Simulation summary

When HfZrH₄(010) (C2/m) (3.5 Å film) is calculated with LDA, the electron work function is 3.19 eV.
We ran r2SCAN on the (010) surface of TiIrSi2 (P21/m) (6.0 Å film) and found that its electron work function is 4.69 eV.
We ran rev-vdW-DF2 on the (110) surface of fluorite-type Al2Cu (Fm-3m) (6.1 Å film) and found that its electron work function is 4.64 eV.
When TiMo₂Si₆(001) (C222) (6.5 Å film) is calculated with PBE, the electron work function is 4.11 eV.
When ε-Cu₃Sn(100) (Pmmn) (8.5 Å film) is calculated with PBE, the electron work function is 4.39 eV.
We ran BLYP on the (100) surface of W2MoSi6 (Fmmm) (9.1 Å film) and found that its electron work function is 3.92 eV.
We ran LDA on the (001) surface of TiAl2 (I41/amd) (18.1 Å film) and found that its electron work function is 4.46 eV.
When the (010) surface of Nb2AsP (Pc) (4.8 Å film) is calculated with PBE, the electron work function is 4.62 eV.